DFT results

When trigonal HgMg₃Se₂Te₂ (P3m1) is calculated with PBEsol, the lowest zone-centre optic mode frequency (negative when imaginary) is 22.20 cm-1.